ωB97X-D3(BJ) run on TS of the protolysis Al(CH3)2Cl(g) + HI(g) → Al(CH3)ClI(g) + CH4(g), singlet path finished: Al-C distance (breaking bond) = 2.02 Å, Al-C Mayer bond order (breaking bond) = 0.86, H-I distance (breaking bond) = 1.75 Å, H-I Mayer bond order (breaking bond) = 0.65, Al-I distance (forming bond) = 2.80 Å, Al-I Mayer bond order (forming bond) = 0.45
ωB97X-D3(BJ) run on gas-phase ligand exchange Al(CH3CH(CH3)O)(CH3)2 + Zn(C2H5)2 → Al(CH3CH(CH3)O)(C2H5)(CH3) + Zn(C2H5)(CH3) finished: Al-C distance (reacting bond in the first reactant) = 1.95 Å, Al-C Mayer bond order (reacting bond in the first reactant) = 1.08, Hirshfeld charge on the Al in the first reactant = 0.61 e, Zn-C distance (reacting bond in the second reactant) = 1.96 Å, Zn-C Mayer bond order (reacting bond in the second reactant) = 0.97, Hirshfeld charge on the Zn in the second reactant = 0.48 e
ωB97X-D3(BJ) run on gaseous Al(iPr)3⁻, doublet, anion of: triisopropylaluminium finished: Al-C distance (center to ligand) = 2.033 Å, smallest C-Al-C angle = 108 degrees, largest C-Al-C angle = 114 degrees
ωB97X-D3(BJ) run on saddle point for the gas-phase Al(CH3)3 + Si2H6 → Al(SiH3)(CH3)2 + SiH3CH3 silylation reaction, singlet path finished: Al-C distance (breaking bond) = 2.12 Å, Al-C Mayer bond order (breaking bond) = 0.54, Si-Si distance (breaking bond) = 2.63 Å, Si-Si Mayer bond order (breaking bond) = 0.56, Al-Si distance (forming bond) = 2.50 Å, Al-Si Mayer bond order (forming bond) = 0.46
ωB97X-D3(BJ) run on gaseous AlMe2(OEt)⁻, doublet, anion of: ethoxodimethylaluminium (remark: the ion is at best metastable) finished: Al-C distance (center to ligand) = 2.009 Å, Al-O distance = 1.777 Å, C-Al-C angle = 113 degrees, smallest C-Al-O angle = 107 degrees, largest C-Al-O angle = 110 degrees
ωB97X-D3(BJ) run on reactant complex of the gas-phase ligand exchange Al(CH3)2Cl + AlCl3 → Al(CH3)Cl2 + Al(CH3)Cl2, singlet finished: Al-C distance (bond that the reaction forms) = 4.09 Å, Al-C Mayer bond order (bond that the reaction forms) = 0.00
PBE0-D3(BJ) run on gaseous AlMe2(OSiH3) finished: Al-C distance (centre to ligand) = 1.946 Å, Al-O distance (centre to ligand) = 1.695 Å, intrinsic atomic orbital charge on the central Al = 1.29 e, Bader charge on the central Al = 2.37 e
ωB97X-D3(BJ) run on intermediate of the gas-phase ligand exchange Ir(EtCp)(chd) + AlH3 → IrH(chd) + AlH2(EtCp), singlet, with both the old and the new bonds; chd: 1,3-cyclohexadiene finished: Al-C distance (bond that the reaction forms) = 2.00 Å, Al-C Mayer bond order (bond that the reaction forms) = 1.12